Simulation summary

## amorphous InGaZnO4 with a low mass density of 5.24 g cm⁻³, In atom (neighbours O at 2.11, 2.12 and 2.20 Å; nearest metal Zn at 2.98 Å; 2.15 Å from the defect) with the most spin in its sphere at an O vacancy holding one H (charge 0; as H on metal; the missing O was bonded to 1 In and 2 Zn; nearest metals Zn at 1.6 Å, Zn at 2.0 Å, In at 2.1 Å, Zn at 3.8 Å and In at 4.0 Å)
r2SCAN results
remark: a learned potential made the glass; it may ionize in a larger cell; this form is never the stable one in HSE06
spin-up minus spin-down s-electron count in the atomic PAW sphere: 0.202 electrons
on-site p spin magnetisation within the PAW radius: 0.063 electrons
d-projected spin population within the atomic PAW sphere: -0.003 electrons

## amorphous multicomponent oxide with In, Ga and Zn cations in a mole ratio of 1:4:1, In atom (neighbours O at 2.00, 2.05, 2.12, 2.13 and 2.56 Å; nearest metal Ga at 3.17 Å; 4.63 Å from the defect) at an O vacancy (charge +1; the missing O was bonded to 3 Ga; nearest metals Ga at 1.8 Å, Ga at 2.1 Å, Ga at 3.0 Å, Zn at 3.1 Å and Ga at 3.5 Å)
HSE06 on r2SCAN geometries results
remark: a learned potential made the glass; this form is never the stable one in HSE06
spin-up minus spin-down s-electron count in the atomic PAW sphere: 0.007 electrons
on-site p spin magnetisation within the PAW radius: 0.002 electrons
d-projected spin population within the atomic PAW sphere: 0.000 electrons

## non-crystalline Ga2O3, Ga atom (neighbours O at 1.93, 1.94, 1.95 and 2.09 Å; nearest metal Ga at 2.97 Å; 1.82 Å from the defect) with the most spin in its sphere at an O vacancy holding one H (charge 0; as H on metal; the missing O was bonded to 3 Ga; nearest metals Ga at 1.6 Å, Ga at 1.8 Å, Ga at 2.3 Å, Ga at 3.3 Å and Ga at 3.7 Å)
LAK on r2SCAN geometries results
remark: a learned potential made the glass; this form is never the stable one in HSE06
spin-up minus spin-down s-electron count in the atomic PAW sphere: 0.148 electrons
on-site p spin magnetisation within the PAW radius: 0.093 electrons
d-projected spin population within the atomic PAW sphere: 0.007 electrons

## amorphous multicomponent oxide with In, Ga and Zn cations in a mole ratio of 1:3:6, H atom (neighbours Zn at 1.63 Å (which has 2 O), Zn at 1.69 Å (3 O); nearest O at 2.59 and 2.66 Å) at an O vacancy holding one H (charge 0; as H on metal; the missing O was bonded to 1 Ga and 3 Zn; nearest metals Zn at 1.6 Å, Ga at 1.8 Å, Zn at 2.2 Å, Zn at 2.7 Å and Zn at 3.5 Å)
LAK on r2SCAN geometries results
remark: a learned potential made the glass; this form is never the stable one in HSE06
spin-up minus spin-down s-electron count in the atomic PAW sphere: 0.038 electrons